First-principles data

β-Si3N4 (space group P63/m), Sb on N's site, on the N site with 3 Si neighbours at a mean 1.74 Å, net spin 0 μB at charge +2 and 1 μB at charge +1, in a metastable form at charge +2 by HSE (remark: it has rearranged away from the named sites; one charge is never the lowest (negative U); such energies were too low in their lab check) => E_em for electron capture at q = +2 (vertical, if radiative) 2.60 eV, vertical optical ionization energy, electron to the conduction band, initial charge state +1 5.07 eV, vertical optical emission energy, defect to valence band, charge +1 before capture 0.70 eV, vertical photoionization energy for hole emission from charge state +2 3.16 eV
gallium(III) nitride (GaN), V(N), M_tot = 1 μ_B at q = +2, M_tot = 0 μ_B at q = +1 by HISS (remark: one charge is never the lowest (negative U); such values missed their lab check) => E_em for electron capture at q = +2 (vertical, if radiative) 2.19 eV, vertical photoionization energy for hole emission from charge state +2 1.87 eV
baddeleyite-type hafnia, N(i), M_tot = 0 μ_B at q = -1, M_tot = 1 μ_B at q = -2 by r²SCAN (remark: one charge is never the lowest (negative U); the host also self-traps holes; such energies were too low in their lab check) => vertical optical emission energy, defect to valence band, charge -2 before capture 0.85 eV
silicon (Si), Pt(Si)–H(i), M_tot = 1 μ_B at q = 0, M_tot = 0 μ_B at q = -1 by HSE (remark: the spin is unsure; such energies were too low in their lab check) => E_em for electron capture at q = 0 (vertical, if radiative) 0.31 eV, vertical optical ionization energy, electron to the conduction band, initial charge state -1 0.60 eV, vertical optical emission energy, defect to valence band, charge -1 before capture 0.54 eV, vertical photoionization energy for hole emission from charge state 0 0.83 eV
alpha-quartz SiO2 (space group P3221), As on Si's site next to interstitial H, net spin 1 μB at charge +1 and 0 μB at charge 0, in a metastable form at charge 0 by r²SCAN (remark: one charge is never the lowest (negative U); such energies were too low in their lab check) => E_em for electron capture at q = +1 (vertical, if radiative) 3.55 eV, vertical optical ionization energy, electron to the conduction band, initial charge state 0 6.58 eV, vertical photoionization energy for hole emission from charge state +1 3.06 eV
4H-SiC (space group P63mc), Ca on Si's site, on the quasi-cubic site of Si, net spin 1 μB at charge +1 and 2 μB at charge 0 by HISS (remark: the spin is unsure; may be a broken-symmetry spin state; such values missed their lab check) => E_em for electron capture at q = +1 (vertical, if radiative) 2.32 eV, vertical optical ionization energy, electron to the conduction band, initial charge state 0 3.28 eV, vertical optical emission energy, defect to valence band, charge 0 before capture 0.40 eV, vertical photoionization energy for hole emission from charge state +1 1.36 eV
monoclinic ZrO2 (space group P21/c), Os on Zr's site, net spin 2 μB at charge 0 and 1 μB at charge -1 by HSE (remark: the host also self-traps holes; such energies were too low in their lab check) => vertical optical emission energy, defect to valence band, charge -1 before capture 2.72 eV, vertical photoionization energy for hole emission from charge state 0 4.39 eV